monoclinic Cu2SiS3 in Cc by r²SCAN => Frohlich constant for electrons 0.216, polaronic binding energy of a conduction electron 11 meV, polaronic electron mass 0.30 m_e, average ħω_LO 49 meV